silicon nitride wet-etch step in which water, aided by H3PO4, cleaves the Si-N bond of the model cluster SiF3-N(SiH3)2 in aqueous solution, 3 further explicit waters, etchant at 1 mol/L, associative path by ωB97M-V/SMD//B3LYP-D4 (remark: this method missed its lab check) -> relative Gibbs energy of TS4 (Si-N bond breaking, 25 °C, separated reactants set to zero) 16.6 kJ mol⁻¹, product-complex free energy at 25 °C, referenced to the free reactants -5.9 kJ mol⁻¹
the aqueous cleavage of the Si-N bond of Si(NH2)3-N(SiH3)2 (a cluster model of silicon nitride) by water (helped by H2SO4), 3 further explicit waters, etchant at 1 mol/L, its parts already together, associative path by PBE0-D3(BJ)/SMD//B3LYP-D4 (remark: this method missed its lab check) -> relative Gibbs energy of TS4 (Si-N bond breaking, 25 °C, separated reactants set to zero) -34.9 kJ mol⁻¹, product-complex free energy at 25 °C, referenced to the free reactants -127.3 kJ mol⁻¹
rupture of the Si–N linkage of SiF3–N(SiH3)2 (a molecular model of silicon nitride) on reaction with the F⁻ ion in water, 3 further explicit waters, etchant at 1 mol/L, associative path by ωB97M-V/SMD//B3LYP-D4 (remark: this method missed its lab check) -> relative Gibbs energy of TS4 (Si-N bond breaking, 25 °C, separated reactants set to zero) -32.3 kJ mol⁻¹, product-complex free energy at 25 °C, referenced to the free reactants -54.3 kJ mol⁻¹
Si–N bond-breaking reaction of SiF3-NHSiH3 (a cluster representing silicon nitride) with HF and HCl in water, 3 further explicit waters, etchant at 1 mol/L, its parts already together, associative path by ωB97M-V/C-PCM//B3LYP-D4 (remark: this method missed its lab check) -> free-energy change at 25 °C on going from the separated reactants to the fourth transition state (in which Si–N breaks and H is transferred) 26.9 kJ mol⁻¹, product-complex free energy at 25 °C, referenced to the free reactants -57.0 kJ mol⁻¹